When H on O's site in a stack of amorphous Al2O3 between Ru(0001) electrodes (site in the amorphous Al2O3 film with 3 Al bonds, 8.1 Å from the electrode's outermost plane at interface 1, 10.5×10¹³ cm⁻²) is calculated with LAK (remark: one site in one model; includes another atom's leaving its site; includes a wider rearrangement of the stack; far spins add noise; not checked against measurements), the formation energy at the Fermi energy of the electrode, using H2 and O2 molecules as chemical potential references is 2.21 eV.
We ran r2SCAN on interstitial O in a stack of monoclinic HfO2(010) between TiN(001) electrodes with 3.7 more O per nm² (6.9 Å from the electrode's outer plane at interface 1, in the monoclinic HfO2, 9.4×10¹³ per cm²) (remark: one site in one model; the defect moves or rebonds away from this site; a lone defect's would differ; only one void was searched; not checked against measurements) and found that its defect formation energy at the electrode Fermi level, referenced to O2 molecules is -0.88 eV.